Calculated properties

r2SCAN with half a core hole run on amorphous indium-zinc oxide (2:1 In:Zn), O atom (of those within 4 Å) whose 1s level changes most at an O vacancy (charge +2) (remark: such values missed their lab check; a learned potential made the glass; some sites aren't minima in HSE06; some sites include a lasting rearrangement of the glass) finished: 1σ width of the distribution of O K-edge absorption centroid shifts over 35 sites = 0.24 eV, change in centroid energy of an atom's O K-edge absorption on introducing the defect, averaged over the 4 sites with a first coordination shell of 2 In and 1 Zn = -0.31 eV, change in centroid energy of an atom's O K-edge absorption on introducing the defect, averaged over the 3 sites with a first coordination shell of 2 In and 2 Zn = 0.05 eV, centroid shift of the O K-edge X-ray absorption, same atom with versus without the defect, mean over 4 sites bonded to 3 In = -0.02 eV, change in centroid energy of an atom's O K-edge absorption on introducing the defect, averaged over the 9 sites with a first coordination shell of 3 In and 1 Zn = -0.11 eV, centroid shift of the O K-edge X-ray absorption, same atom with versus without the defect, mean over 12 sites bonded to 4 In = -0.33 eV